First-principles data

## Co5Ge3 (Cmmm), -1.2% biaxial strain in the (010) plane
PBEsol+DMFT results
largest long-lived d-shell local moment in the paramagnetic state: 0.388 Bohr magnetons
maximum equal-time d-shell moment: 1.431 Bohr magnetons
m*/m_band: 1.589

## Ru2Ge (P63/mmc)
PBEsol+DMFT results
largest long-lived d-shell local moment in the paramagnetic state: 0.507 Bohr magnetons
maximum equal-time d-shell moment: 1.608 Bohr magnetons
m*/m_band: 1.457

## VAl₁₂ (Im-3, no. 204)
PBEsol+DMFT results
largest long-lived d-shell local moment in the paramagnetic state: 0.594 Bohr magnetons
maximum equal-time d-shell moment: 1.969 Bohr magnetons
m*/m_band: 1.215

## Fe₂Ru₉Cu (P4/mmm, no. 123)
PBEsol+DMFT results
largest long-lived d-shell local moment in the paramagnetic state: 0.843 Bohr magnetons
maximum equal-time d-shell moment: 2.091 Bohr magnetons
m*/m_band: 1.492

## Zr₂W₃TiC₆ (P4mm, no. 99), +2% isotropic strain within the (100) plane
PBEsol+DMFT results
largest long-lived d-shell local moment in the paramagnetic state: 0.077 Bohr magnetons
maximum equal-time d-shell moment: 1.517 Bohr magnetons
m*/m_band: 1.015

## CoNi₄Cu₂ (C2/m, no. 12)
PBEsol+DMFT results
largest long-lived d-shell local moment in the paramagnetic state: 1.230 Bohr magnetons
maximum equal-time d-shell moment: 1.720 Bohr magnetons
m*/m_band: 2.691

## Fe₃Co₂ (P-3m1, no. 164), -3% isotropic strain within the (0001) plane
PBEsol+DMFT results
largest long-lived d-shell local moment in the paramagnetic state: 2.270 Bohr magnetons
maximum equal-time d-shell moment: 2.580 Bohr magnetons

## Fe2IrRh3Pt3 (Cm)
PBEsol+DMFT results
remark: not the ground state
largest long-lived d-shell local moment in the paramagnetic state: 2.499 Bohr magnetons
maximum equal-time d-shell moment: 2.777 Bohr magnetons

## TiMo₃ (Fm-3m, no. 225)
PBEsol+DMFT results
largest long-lived d-shell local moment in the paramagnetic state: 0.069 Bohr magnetons
maximum equal-time d-shell moment: 1.768 Bohr magnetons
m*/m_band: 1.117

## Cu6Fe2SnS8 (P-4m2), +3% biaxial strain in the (001) plane
PBEsol+DMFT results
remark: not the ground state
largest long-lived d-shell local moment in the paramagnetic state: 2.779 Bohr magnetons
maximum equal-time d-shell moment: 2.965 Bohr magnetons

## Sc₂RuPt (Fm-3m, no. 225)
PBEsol+DMFT results
largest long-lived d-shell local moment in the paramagnetic state: 0.030 Bohr magnetons
maximum equal-time d-shell moment: 1.425 Bohr magnetons
m*/m_band: 1.055

## CrFe₅In₂ (I4/mmm, no. 139)
PBEsol+DMFT results
largest long-lived d-shell local moment in the paramagnetic state: 2.084 Bohr magnetons
maximum equal-time d-shell moment: 2.466 Bohr magnetons